{"formula": "CrAs2", "sg": "#194", "xc": "PET-OMat-S (machine-learned potential)", "V/N [Å³ per atom]": 17.6}
{"formula": "AsTlF6", "sg": "R-3", "xc": "optB88-vdW", "remark": "doubtful: it includes the strain energy of another functional's geometry", "formation enthalpy [eV atom⁻¹]": -1.93}